Simulation summary

Task: estimate the r2SCAN+rVV10 result for the reaction [C5H4N]* + MoO2Cl2 → Cl* + [C5H4N]MoO2Cl* at a full inhibitor layer of pyridine (bound by pyridine → C5H4N* + ½ H2; 4.2 per nm²) on clean Pt(111) (1.67 nm² supercell) (remark: an unconfirmed saddle).
Answer: Bader charge of the reacting Pt atom at the transition state 0.10 e, Bader charge of the reacting N atom at the transition state -1.21 e, Bader charge of the reacting Mo atom at the transition state 2.23 e and Bader charge of the reacting Cl atom at the transition state -0.52 e